Simulation summary

| formula | symmetry | case | theory | remark | result |
|---|---|---|---|---|---|
| ordered inverse spinel zinc orthostannate | P4_122 | interstitial aluminum atom, with the pure elements as reservoirs | r2SCAN with HSE06 band edges | a lower state may be missing; the guest may have taken a host atom's site; not checked against measurements | defect formation energy with E_F halfway between the VBM and CBM -4.99 eV; stable charge state q at midgap E_F 3 e |
| cubic boron nitride | - | carbon on the boron site, with the pure elements as reservoirs | HSE | not checked against measurements | defect formation energy with E_F halfway between the VBM and CBM 4.54 eV; stable charge state q at midgap E_F 1 e; energy of formation for net charge +1 with the electron chemical potential at the VBM 1.64 eV; energy of formation for net charge -1 with the electron chemical potential at the VBM 11.94 eV |
| monoclinic As2Se3 | P21/c | interstitial F, with the pure elements as reservoirs | r2SCAN+rVV10 with HSE06 band edges | a lower state may be missing; not checked against measurements | defect formation energy with E_F halfway between the VBM and CBM -2.06 eV; stable charge state q at midgap E_F -1 e |
| alpha-germanium telluride | R3m | interstitial chlorine atom, with the pure elements as reservoirs | rev-vdW-DF2 with HSE06 band edges | a lower state may be missing; the guest may have taken a host atom's site; not checked against measurements | defect formation energy with E_F halfway between the VBM and CBM 0.43 eV; stable charge state q at midgap E_F -1 e |